Simulation summary

Task: estimate the r2SCAN result for GaRu$_3$Fe$_2$ [P4/mmm].
Answer: shear modulus 118 GPa and elastic modulus 302 GPa